formula & system & functional & remark & result \\
\hline
Si–Si bond breaking by F⁻ attack on Si(SiH3)2(OH)-SiH3 in water (cluster model for Si) & 2 additional explicit water molecules, 1 M etchant, associative mechanism & ωB97M-V/C-PCM//B3LYP-D4 & this method missed its lab check & ΔG‡(25 °C, largest rise from reactants or any earlier minimum) 40.0 kJ mol⁻¹; log10 k (Eyring, per bond, k in s⁻¹, 25 °C, 1 M etchant) 5.8 \\
the aqueous cleavage of the Si-C bond of SiF3-CH3 (a cluster model of a low-k organosilicate) by OH⁻ & no further explicit waters, etchant at 1 mol/L, associative path & r2SCAN-D4/SMD//B3LYP-D4 & this method missed its lab check; with so few waters the separated reactants lie too high, so the etchant seems too reactive & ΔG‡(25 °C, largest rise from reactants or any earlier minimum) 136.3 kJ mol⁻¹; log10 k (Eyring, per bond, k in s⁻¹, 25 °C, 1 M etchant) -11.1 \\
the aqueous oxidation of the In-As bond of In(OH)2(H2O)-AsH2 (a cluster model of InAs) by H2O2 with H3O⁺ & 3 further explicit waters, etchant at 1 mol/L, its parts already together, multistep oxidation & LC-ωPBE-D3(BJ)/SMD//B3LYP-D4 & this method missed its lab check; B3LYP-D4 and ωB97M-V disagree, so the saddle may be misplaced; the metal has fewer neighbors than in many solids, so may react far more easily than its film; the metal may hold too few waters; ωB97M-V's barriers on metals are below measured ones & Gibbs free energy barrier at 25 °C (largest rise from the reactants or any preceding minimum, including off-path minima) 138.4 kJ mol⁻¹; decadic logarithm of the Eyring–Polanyi rate per bond in s⁻¹ at 25 °C with the pre-formed etchant complex at 1 mol dm⁻³ -11.4 \\
the aqueous cleavage of the Si-N bond of Si(NHSiH3)2(OH)-NHSiH3 (a cluster model of silicon nitride) by HF & 3 further explicit waters, etchant at 1 mol/L, an alternative to the lowest path found, associative path & PBE0-D3(BJ)/SMD//B3LYP-D4 & this method missed its lab check; ωB97M-V's Si-N barriers are far below those from measured etch rates & ΔG‡(25 °C, largest rise from reactants or any earlier minimum) 58.4 kJ mol⁻¹ \\
cleavage of the In–N bond by H3PO4 in water for the In(OH)2(H2O)-NH2 cluster model of InN & 3 additional explicit waters, etchant concentration 1 mol/L, via initial coordination of the entering group to the metal & ωB97M-V/C-PCM//B3LYP-D4 & this method missed its lab check; the metal has fewer neighbors than in many solids, so may react far more easily than its film; the metal may hold too few waters; ωB97M-V's barriers on metals are below measured ones & ΔG‡(25 °C, largest rise from reactants or any earlier minimum) 66.9 kJ mol⁻¹; log10 k (Eyring, per bond, k in s⁻¹, 25 °C, 1 M etchant) 1.1 \\
oxidation of the Si-Si bond in the silicon cluster model Si(OH)3-SiH3 by H2O2 in aqueous solution & 1 further explicit water, etchant at 1 mol/L, an alternative to the lowest path found, one-step oxidation & r2SCAN-D4/SMD//B3LYP-D4 & this method missed its lab check & ΔG‡(25 °C, largest rise from reactants or any earlier minimum) 68.4 kJ mol⁻¹ \\
Si–Si bond breaking by F⁻ attack on SiH2(OH)-Si(SiH3)3 in water (cluster model for Si) & 3 additional explicit water molecules, 1 M etchant, associative mechanism & ωB97M-V/C-PCM//B3LYP-D4 & this method missed its lab check; B3LYP-D4 and ωB97M-V disagree, so the saddle may be misplaced & ΔG‡(25 °C, largest rise from reactants or any earlier minimum) 50.0 kJ mol⁻¹; log10 k (Eyring, per bond, k in s⁻¹, 25 °C, 1 M etchant) 4.0 \\
hydrolysis of SiF3–OSi(OH)3 (a cluster mimicking SiO2) at the Si–O bond promoted by HF(aq) & 3 additional explicit water molecules, 1 M etchant, associative mechanism & ωB97M-V/SMD//B3LYP-D4 & this method missed its lab check & Gibbs free energy barrier at 25 °C (largest rise from the reactants or any preceding minimum, including off-path minima) 53.6 kJ mol⁻¹; log10 k (Eyring, per bond, k in s⁻¹, 25 °C, 1 M etchant) 3.4; Eyring log(k2/M⁻¹ s⁻¹) per bond at 25 °C and infinite dilution 6.4 \\
HF-induced Si–C bond rupture in SiF3-CH(SiH3)2 (a molecular model of SiC or SiCO) in aqueous media & explicit solvation by 3 further H2O, 1 mol dm⁻³ etchant, associative mechanism as an alternative to the lowest route found & DLPNO-CCSD(T)/CBS//B3LYP-D4 plus ωB97M-V/SMD solvation & this method missed its lab check & ΔG‡(25 °C, largest rise from reactants or any earlier minimum) 165.7 kJ mol⁻¹ \\
Ga–P hydrolysis (cluster: GaCl2(H2O)-PH2, model for: GaP, reagent and solvent: water) & hydrolytic cleavage in neat water with 3 additional explicit waters & PBE0-D3(BJ)/SMD//B3LYP-D4 & this method missed its lab check; the metal has fewer neighbors than in many solids, so may react far more easily than its film; the metal may hold too few waters; ωB97M-V's barriers on metals are below measured ones & ΔG‡(25 °C, largest rise from reactants or any earlier minimum) 50.9 kJ mol⁻¹; lg(k/s⁻¹) per bond from Eyring theory in pure H2O at 25 °C 3.9 \\
SiF3–CH3 + HF2⁻(aq) (Si–C cleavage, low-k SiCOH cluster model) & 1 further explicit water, etchant at 1 mol/L, associative path & r2SCAN-D4/SMD//B3LYP-D4 & this method missed its lab check; B3LYP-D4 and ωB97M-V disagree, so the saddle may be misplaced; with so few waters the separated reactants lie too high, so the etchant seems too reactive & ΔG‡(25 °C, largest rise from reactants or any earlier minimum) 107.5 kJ mol⁻¹; log10 k (Eyring, per bond, k in s⁻¹, 25 °C, 1 M etchant) -6.0 \\
H3O⁺-promoted acid hydrolysis of the Si–N bond at the Si(OH)2-NH unit of the silicon nitride model ring Si(OH)2NH(SiH2NH)3 in water & 3 additional explicit water molecules, 1 M etchant, associative mechanism & ωB97M-V/C-PCM//B3LYP-D4 & this method missed its lab check; ωB97M-V's Si-N barriers are far below those from measured etch rates & ΔG‡(25 °C, largest rise from reactants or any earlier minimum) 38.6 kJ mol⁻¹; log10 k (Eyring, per bond, k in s⁻¹, 25 °C, 1 M etchant) 6.0 \\
cleavage of the Si–N bond by H3PO4 in water for the Si(OH)3-NHSi(CH3)3 cluster model of SiCN & 3 additional explicit water molecules, 1 M etchant, associative mechanism & r2SCAN-D4/SMD//B3LYP-D4 & this method missed its lab check; ωB97M-V's Si-N barriers are far below those from measured etch rates & ΔG‡(25 °C, largest rise from reactants or any earlier minimum) 17.2 kJ mol⁻¹; log10 k (Eyring, per bond, k in s⁻¹, 25 °C, 1 M etchant) 9.8 \\
aqueous cleavage of the Ge-Ge bond of GeH3-GeH3 (a cluster model of germanium) by OH⁻ & 3 extra explicit H2O, [etchant] = 1 M, direct route, no adduct & PBE0-D3(BJ)/SMD//B3LYP-D4 & this method missed its lab check; ωB97M-V's barriers for Ge and SiGe are far above those from measured etch rates & ΔG‡(25 °C, largest rise from reactants or any earlier minimum) 101.4 kJ mol⁻¹; log10 k (Eyring, per bond, k in s⁻¹, 25 °C, 1 M etchant) -5.0 \\
the aqueous cleavage of the Si-O bond of Si(OH)3-OSi(OH)F2 (a cluster model of SiO2) by HF with H3O⁺ & 3 further explicit waters, etchant at 1 mol/L, its parts already together, associative path & r2SCAN-D4/SMD//B3LYP-D4 & this method missed its lab check & ΔG‡(25 °C, largest rise from reactants or any earlier minimum) 53.0 kJ mol⁻¹; decadic logarithm of the Eyring–Polanyi rate per bond in s⁻¹ at 25 °C with the pre-formed etchant complex at 1 mol dm⁻³ 3.5 \\
aqueous cleavage of the Si-Si bond of SiH2(OH)-SiH2BH3⁻ (a cluster model of boron-doped silicon) by OH⁻ & explicit solvation by 3 further H2O, 1 mol dm⁻³ etchant, associative mechanism as an alternative to the lowest route found & DLPNO-CCSD(T)/CBS//B3LYP-D4 plus ωB97M-V/SMD solvation & this method missed its lab check; continuum solvation is poor at so high a charge & ΔG‡(25 °C, largest rise from reactants or any earlier minimum) 94.8 kJ mol⁻¹ \\
hydrolysis of SiF3–OSi(OH)3 (a cluster mimicking SiO2) at the Si–O bond promoted by H2SO4(aq) & microsolvated by 3 additional H2O, c(preassociated etchant) = 1 mol/L, associative path & LC-ωPBE-D3(BJ)/SMD//B3LYP-D4 & this method missed its lab check & ΔG‡(25 °C, largest rise from reactants or any earlier minimum) 47.1 kJ mol⁻¹; decadic logarithm of the Eyring–Polanyi rate per bond in s⁻¹ at 25 °C with the pre-formed etchant complex at 1 mol dm⁻³ 4.5 \\
the aqueous cleavage of the Si-N bond of Si(NH2)3-NHCH3 (a cluster model of SiCN) by water (helped by H3PO4) & 3 further explicit waters, etchant at 1 mol/L, an alternative to the lowest path found, associative path & ωB97M-V/SMD//B3LYP-D4 & this method missed its lab check; ωB97M-V's Si-N barriers are far below those from measured etch rates & ΔG‡(25 °C, largest rise from reactants or any earlier minimum) 54.9 kJ mol⁻¹ \\
aqueous cleavage of the Si-Si bond of Si(OSiH3)(SiH3)2-SiH3 (a cluster model of silicon under its native oxide) by water & competing associative path, not the lowest found, 3 extra explicit waters, pure water & LC-ωPBE-D3(BJ)/SMD//B3LYP-D4 & this method missed its lab check & ΔG‡(25 °C, largest rise from reactants or any earlier minimum) 130.7 kJ mol⁻¹ \\
the aqueous oxidation of the Ge-Ge bond of GeH(GeH3)F-GeH3 (a cluster model of germanium) by peracetic acid & 3 further explicit waters, etchant at 1 mol/L, an alternative to the lowest path found, one-step oxidation & ωB97M-V/C-PCM//B3LYP-D4 & this method missed its lab check; probably too high, as this functional overestimates saddles with a long O-O bond; ωB97M-V's barriers for Ge and SiGe are far above those from measured etch rates & ΔG‡(25 °C, largest rise from reactants or any earlier minimum) 135.5 kJ mol⁻¹ \\
hydrolysis of Si(OH)3–OSiH3 (a cluster mimicking SiO2) at the Si–O bond promoted by NH3(aq) & 3 additional explicit water molecules, 1 M etchant, associative mechanism & r2SCAN-D4/SMD//B3LYP-D4 & this method missed its lab check & ΔG‡(25 °C, largest rise from reactants or any earlier minimum) 53.2 kJ mol⁻¹; log10 k (Eyring, per bond, k in s⁻¹, 25 °C, 1 M etchant) 3.5 \\
oxidation by H2O2(aq) combined with F⁻ of the silicon-germanium bond in the Si(GeH3)(OH)2-GeH3 cluster used to model SiGe & stepwise oxidation mechanism, with 3 additional explicit waters, etchant as a preformed complex at 1 M & ωB97M-V/C-PCM//B3LYP-D4 & this method missed its lab check; ωB97M-V's barriers for Ge and SiGe are far above those from measured etch rates & ΔG‡(25 °C, largest rise from reactants or any earlier minimum) 48.8 kJ mol⁻¹; decadic logarithm of the Eyring–Polanyi rate per bond in s⁻¹ at 25 °C with the pre-formed etchant complex at 1 mol dm⁻³ 4.2 \\
water attack on a Si(OH)3-CH2SiH3 cluster representing SiC or SiCO with Si–C bond rupture in aqueous medium & associative mechanism, in pure water, 4 extra water molecules treated explicitly & r2SCAN-D4/SMD//B3LYP-D4 & this method missed its lab check & ΔG‡(25 °C, largest rise from reactants or any earlier minimum) 163.7 kJ mol⁻¹; lg(k/s⁻¹) per bond from Eyring theory in pure H2O at 25 °C -15.9 \\
rupture of the silicon–oxygen bond of the low-k organosilicate model compound Si(CH3)2(OH)-OSi(OH)3 by the combined action of HF and H3O⁺ in an aqueous medium & microsolvated by 3 additional H2O, c(preassociated etchant) = 1 mol/L, competing associative path, not the lowest path found & LC-ωPBE-D3(BJ)/SMD//B3LYP-D4 & this method missed its lab check & ΔG‡(25 °C, largest rise from reactants or any earlier minimum) 89.0 kJ mol⁻¹ \\
Si–N bond-breaking step in wet etching of silicon nitride by aqueous HF (Si(NH2)-NH at one corner of a Si4(NH)6 cage cluster, H at the others) & 3 extra explicit H2O, [etchant] = 1 M, direct route, no adduct & LC-ωPBE-D3(BJ)/SMD//B3LYP-D4 & this method missed its lab check; ωB97M-V's Si-N barriers are far below those from measured etch rates & ΔG‡(25 °C, largest rise from reactants or any earlier minimum) 3.8 kJ mol⁻¹; log10 k (Eyring, per bond, k in s⁻¹, 25 °C, 1 M etchant) 12.1 \\
rupture of the Si–N linkage upon H2PO4⁻ attack on Si(NH2)3–NH2 (a molecular model of silicon nitride) in aqueous media & 3 additional explicit water molecules, 1 M etchant, associative mechanism & ωB97M-V/C-PCM//B3LYP-D4 & this method missed its lab check; ωB97M-V's Si-N barriers are far below those from measured etch rates & ΔG‡(25 °C, largest rise from reactants or any earlier minimum) 47.0 kJ mol⁻¹; log10 k (Eyring, per bond, k in s⁻¹, 25 °C, 1 M etchant) 4.6 \\
aqueous cleavage of the Ti-N bond of Ti(OOH)(OH)2-NHTi(OH)3 (a cluster model of titanium nitride in peroxide) by HO2⁻ (keeping its O-O bond) & 3 additional explicit waters, etchant concentration 1 mol/L, via initial coordination of the entering group to the metal & LC-ωPBE-D3(BJ)/SMD//B3LYP-D4 & this method missed its lab check; the metal has fewer neighbors than in many solids, so may react far more easily than its film; the metal may hold too few waters; ωB97M-V's barriers on metals are below measured ones; forms with a further bridge, which can be much lower, were left out & ΔG‡(25 °C, largest rise from reactants or any earlier minimum) 31.3 kJ mol⁻¹; log10 k (Eyring, per bond, k in s⁻¹, 25 °C, 1 M etchant) 7.3 \\
the aqueous cleavage of the Si-O bond of Si(OH)2-O in the ring Si(OH)2O(SiH2O) (a cluster model of strained SiO2) by H3PO4 & 3 further explicit waters, etchant at 1 mol/L, an alternative to the lowest path found, associative path & PBE0-D3(BJ)/SMD//B3LYP-D4 & this method missed its lab check & ΔG‡(25 °C, largest rise from reactants or any earlier minimum) 38.9 kJ mol⁻¹ \\
aqueous Si-Si hydrolysis in SiGe modeled as the SiH2(OH)-Si(GeH3)3 cluster & direct reaction in pure water with 3 more waters included explicitly, no intermediate adduct & LC-ωPBE-D3(BJ)/SMD//B3LYP-D4 & this method missed its lab check & ΔG‡(25 °C, largest rise from reactants or any earlier minimum) 101.6 kJ mol⁻¹; lg(k/s⁻¹) per bond from Eyring theory in pure H2O at 25 °C -5.0 \\
Si(CH3)2(OH)–CH3 + OH⁻(aq) (Si–C cleavage, low-k SiCOH cluster model) & 3 extra explicit H2O, [etchant] = 1 M, direct route, no adduct & ωB97M-V/C-PCM//B3LYP-D4 & this method missed its lab check; B3LYP-D4 and ωB97M-V disagree, so the saddle may be misplaced & ΔG‡(25 °C, largest rise from reactants or any earlier minimum) 147.9 kJ mol⁻¹; log10 k (Eyring, per bond, k in s⁻¹, 25 °C, 1 M etchant) -13.1 \\
Zr–O bond cleavage in Zr(OH)2F-OZr(OH)3 (a cluster model of ZrO2) by HF together with H3O⁺ in aqueous solution & +3 explicit H2O, 1 M etchant in already associated form, alternative to the lowest route found, entering ligand binds the metal first & r2SCAN-D4/SMD//B3LYP-D4 & this method missed its lab check; the metal has fewer neighbors than in many solids, so may react far more easily than its film; the metal may hold too few waters; ωB97M-V's barriers on metals are below measured ones; forms with a further bridge, which can be much lower, were left out & ΔG‡(25 °C, largest rise from reactants or any earlier minimum) 57.9 kJ mol⁻¹ \\
aqueous cleavage of the In-O bond of In(OH)2(H2O)-OZn(OH)(H2O)2 (a cluster model of an oxide of In, Ga, Zn or Sn, such as IGZO or ITO) by H3PO4 & 1 M etchant, 3 extra explicit solvent waters, competing path to the lowest found, bond from metal to incoming group forms first & ωB97M-V/C-PCM//B3LYP-D4 & this method missed its lab check; the vibrations don't confirm a saddle; the metal has fewer neighbors than in many solids, so may react far more easily than its film; the metal may hold too few waters; ωB97M-V's barriers on metals are below measured ones; forms with a further bridge, which can be much lower, were left out & ΔG‡(25 °C, largest rise from reactants or any earlier minimum) 39.0 kJ mol⁻¹ \\